Cd1 Cl6 Sn2 in C2/m, #12 was studied in HSE06 hybrid DFT, where its calculated direct band gap equals 3.92 eV, its calculated E_gap with SO coupling equals 3.69 eV and its calculated smallest direct gap including spin–orbit coupling (SOC) equals 3.88 eV.

Nb1 Te2 in Fmm2, #42 was studied in r2SCAN+rVV10, where its Nb magnetic moment equals 0.61 μ_B.